Computed values

Within r2SCAN meta-GGA, a substitutional Sb impurity at the Ge site (Sb(Ge)) (site 1 of 2) in trigonal Si₃CGe₂ in P3m1 (1 in every 8 substituted) is found to have a ΔE_sub of 1.20 eV.
A substitutional In impurity at the Ge site (In(Ge)) in orthorhombic Cd₂GeAs₄ in Pnma (1 in every 4 substituted) was studied in HSE06 hybrid DFT (remark: doubtful: it includes the strain energy of another functional's geometry), where its ΔE_sub equals 0.43 eV.
A substitutional Mn impurity at the Fe site (Mn(Fe)) (site 1 of 2) in orthorhombic FeSi₂ (1 in every 8 substituted) was studied in optPBE-vdW (remark: doubtful: it includes the strain energy of another functional's geometry), where its ΔE_sub equals 0.44 eV.
Within HSE06 hybrid DFT, Au substituting for In in chalcopyrite AgInS2 in I-42d (1 in 8) (remark: doubtful: it includes the strain energy of another functional's geometry) is found to have a ΔE_sub of 3.84 eV.
Within r2SCAN+SOC, a substitutional Na impurity at the Zr site (Na(Zr)) (site 1 of 2) in monoclinic Zr₄TiC₅ (zirconium titanium carbide) in C2/m (1 in every 12 substituted) (remark: doubtful: it includes the strain energy of another functional's geometry) is found to have a ΔE_sub of 7.15 eV.
S substituting for Se (site 1 of 3) in monoclinic As2Se3 in P21/c (1 in 24) was studied in HSE06+D3(BJ), where its ΔE_sub equals -0.25 eV.
A substitutional Pb impurity at the Ge site (Pb(Ge)) in orthorhombic Sn₄GeSi₃ in Amm2 (1 in every 4 substituted) was studied in DFT (PBEsol), where its ΔE_sub equals 0.83 eV.
Within MS-PBEl, a substitutional As impurity at the Si site (As(Si)) (4-fold site) in orthorhombic Ca₂Rh₄AlSi₃ (calcium rhodium aluminum silicide) in C222 (1 in every 9 substituted) (remark: doubtful: it includes the strain energy of another functional's geometry) is found to have a ΔE_sub of 0.03 eV.
Within HSE06 hybrid DFT, a substitutional Cr impurity at the B site (Cr(B)) in zinc-blende BP in F4̄3m (1 in every 27 substituted) (remark: doubtful: it includes the strain energy of another functional's geometry) is found to have a ΔE_sub of 4.26 eV.
Within PET-OMat-S (machine-learned potential), a substitutional S impurity at the As site (S(As)) (site 3 of 3) in trigonal In₈P₄As₃Sb in P3m1 (1 in every 9 substituted) is found to have a ΔE_sub of -0.37 eV.
Within HSE06 hybrid DFT, a substitutional Se impurity at the S site (Se(S)) (next to 4 Cd) in orthorhombic CdZnS₂ (cadmium zinc sulfide) in Pmm2 (1 in every 12 substituted) (remark: doubtful: it includes the strain energy of another functional's geometry) is found to have a ΔE_sub of 0.12 eV.
Within r2SCAN meta-GGA, Cu substituting for Ir in TiIrCoAl in F-43m (1 in 8) is found to have a ΔE_sub of 2.20 eV.
A substitutional Bi impurity at the Pt site (Bi(Pt)) in cubic PtSbTe in P2₁3 (1 in every 8 substituted) was studied in r2SCAN+SOC (remark: doubtful: it includes the strain energy of another functional's geometry), where its ΔE_sub equals 2.22 eV.
A substitutional Pt impurity at the Au site (Pt(Au)) (14-fold site) in rhombohedral Ca₃Au₄Sn intermetallic in R3̄m (1 in every 16 substituted) was studied in DFT (PBEsol), where its ΔE_sub equals -0.02 eV.
A substitutional Al impurity at the Ga site (Al(Ga)) in tetragonal Zr₄GaSb (zirconium gallium antimonide) in P4/mcc (1 in every 4 substituted) was studied in DFT (PBEsol), where its ΔE_sub equals 0.54 eV.
Within r2SCAN meta-GGA, a substitutional Cu impurity at the Au site (Cu(Au)) in monoclinic Pd₃AuTe₈ (palladium gold telluride) in C2/m (1 in every 4 substituted) is found to have a ΔE_sub of 0.12 eV.